Simulation summary

With r²SCAN ΔSCF on HSE06 geometries, we obtain for a Hf atom (bonded to 7 O at 2.05 to 2.32 Å; bonded to the added O; 3.2 Å into the amorphous HfO2 from the interface) at interstitial O (charge 0; 2.8 Å into the amorphous HfO2 from the interface) in a stack of amorphous HfO2 on amorphous In3GaZn2O8 (remark: atoms' shifts narrowly missed their lab check; one small model of the interface; includes a wider rearrangement of the stack; atoms move off their sites; the frozen core made Hf's shifts 21% too large in test molecules) a Hf 4f BE shift vs. the same atom without the defect of -0.05 eV. Calculations on the reaction Si2Cl6* → 2 SiCl3* on Si-terminated tetragonal MoSi2(112) precovered with 3.2 PF3 per nm² (periodic surface cell of 1.24 square nanometres) with harmonic transition-state theory on rev-vdW-DF2 (remark: this method missed its lab check on clean surfaces' barriers; an adsorbed state may be short-lived; a lower path may have been missed; only an estimate, as no saddle converged; may be too fast, as any rise to the separated fragments isn't counted) yield a decadic logarithm of the forward rate coefficient in s⁻¹ at 200 °C of 6.5, a decadic logarithm of the forward rate coefficient in s⁻¹ at 300 °C of 7.4 and a decadic logarithm of the forward rate coefficient in s⁻¹ at 400 °C of 8.1. Calculations on an In atom (bonded to 5 O; 2.67 Å from the defect) at interstitial H (charge -1; as H on metal; nearest metals In at 1.8 Å, In at 2.7 Å, Zn at 2.9 Å, In at 2.9 Å and Zn at 3.5 Å) in a-InZnO (In:Zn = 1:1) with DFT (r2SCAN) (remark: not checked against measurements; a learned potential made the glass; the structure isn't a minimum in HSE06; usually not the lowest form at this charge; without the cell's charged background, about 0.2 eV higher per unit of positive charge; with the core hole its sign may differ) yield an initial-state contribution to the In 1s binding energy shift from the average over In atoms in the defect-free film of 0.53 eV and an initial-state chemical shift of the In 1s XPS binding energy from the same atom's defect-free value of 0.05 eV. With PBEsol on HSE06 geometries, we obtain for S on O's site next to a vacancy of O in alpha-quartz SiO2 [P3221] (charge +1, spin 1/2, about C1 symmetry, nucleus: Si with 4 O at 1.58 to 1.81 Å, part of the defect, 4.5 Å from the atom with the most spin) (remark: this charge is never the stable one; the isotropic part lacks core polarization) a ²⁹Si a_iso of -0.18 MHz and an anisotropic part b of the silicon-29 hyperfine interaction (where A∥ = a + 2b) of -0.22 MHz. Calculations on an In atom (with a share of the trapped electrons; neighbours O at 2.18, 2.20, 2.27 and 2.34 Å; nearest metal Zn at 2.80 Å; 4.44 Å from the defect) at interstitial H (charge -1; as a hydroxyl; nearest metals Zn at 2.3 Å, Zn at 2.3 Å, Zn at 2.5 Å, Zn at 2.6 Å and Zn at 2.8 Å) in amorphous mixed oxide of indium, gallium and zinc in the atomic proportions 2:1:3 with DFT (r2SCAN) (remark: not checked against measurements; a learned potential made the glass; metals trap two of the electrons, and in HSE06 such forms are almost never as stable as charge +1; includes a lasting rearrangement of the glass; without the cell's charged background, about 0.2 eV higher per unit of positive charge; with the core hole its sign may differ) yield an initial-state contribution to the In 1s binding energy shift from the average over In atoms in the defect-free film of 0.45 eV and an initial-state chemical shift of the In 1s XPS binding energy from the same atom's defect-free value of -0.08 eV. Calculations on a free-standing (101) film of 8 cation layers cut from polar orthorhombic (Pca21) ZrO2 (polar axis c, in-plane lattice relaxed, with areas as cut, bare, faces named by its polarization as cut) with r²SCAN+rVV10 (remark: not checked against measurements; the film left that phase as it relaxed, and what it became depends on the search) yield an interlayer spacing between cation layers 7 and 8 (numbered from the positively polarized surface) of 1.312 Å. With r²SCAN+rVV10, we obtain for a top Si atom (originally bonded to 3 N and 1 F) carrying 1 Br (the surface has 1 F fewer) on β-Si3N4(0001) with 6.0 F and 6.0 NH per nm² (1.50 nm² cell) an atoms-in-molecules (AIM) Bader charge of Si of 3.13 e, a displacement of the Si atom toward the vacuum of 0.03 Å, a d_min(Si–surface) of 1.69 Å and a number of surface atoms still bonded to the Si atom of 3. Calculations on an In atom (bonded to 6 O; to 5 O without the defect; 2.74 Å from the defect) at interstitial H (charge -1; as a hydroxyl; nearest metals In at 2.7 Å, In at 2.7 Å, In at 2.9 Å, In at 3.3 Å and In at 3.3 Å) in a-InZnO (In:Zn = 5:1) with DFT (r2SCAN) (remark: such values missed their lab check, which had only other elements; a learned potential made the glass; metals trap two of the electrons, and in HSE06 such forms are almost never as stable as charge +1; includes a lasting rearrangement of the glass) yield a ¹¹⁵In quadrupole coupling C_Q (eQV_zz/h) of -271 MHz and an asymmetry ηQ of the quadrupole coupling tensor of 0.38.